Computed values

When an In atom (bonded to 6 O; 3.81 Å from the defect) at an O vacancy holding one H (charge +1; as H on metal; the missing O was bonded to 3 In and 1 Zn; nearest metals In at 2.0 Å, In at 2.3 Å, In at 2.5 Å, Zn at 2.6 Å and Zn at 2.6 Å) in non-crystalline In-Zn oxide of metal composition In:Zn = 1:1 is calculated with LAK on r2SCAN geometries (remark: such values missed their lab check, which had only other elements; a learned potential made the glass), the C_Q (e²qQ/h) of ¹¹⁵In is -94 MHz. When the reaction [C2H5O]* + HfCl4 → Cl* + [C2H5O]HfCl3* at a full inhibitor layer of ethanol (bound by EtOH → C2H5O* + ½ H2; 5.7 per nm²), less one molecule per cell, on clean ruthenium (0001) surface (surface cell area 1.57 nm², p = 10 Pa) is calculated with transition-state theory on rev-vdW-DF2//r2SCAN+rVV10 (remark: not checked against measurements; an unconfirmed saddle; with estimated vibrations), the log10(k_rev/s⁻¹) at 250 °C is 10.8 and the log10 of the fraction of impinging molecules that react at 250 °C is 0.0. When acetic acid adsorbed on bare monoclinic HfO2(001) (intact molecule, surface coverage 0.95 nm^-2) is calculated with r2SCAN+rVV10 (remark: the surface is metastable, as it has a lower form; at best metastable, as a reacted form is lower in r2SCAN+rVV10; a bond of the surface opens), the Q_Bader(adsorbate), net is -0.11 e and the vacuum level shift upon adsorption is -0.31 eV. We ran scalar-relativistic r2SCAN on a single gas-phase pair of neutral O and Ca atoms (lowest electronic state found, unrestricted calculation) (remark: spin-contaminated, so the true ground state's may differ) and found that its excess of α over β electrons at an interatomic distance of 0.125 Å is 0.00, its excess of α over β electrons at an interatomic distance of 0.15 Å is 0.00, its excess of α over β electrons at an interatomic distance of 0.2 Å is 0.00, its excess of α over β electrons at an interatomic distance of 0.25 Å is 0.00, its excess of α over β electrons at an interatomic distance of 0.3 Å is 0.00 and its excess of α over β electrons at an interatomic distance of 0.35 Å is 0.00.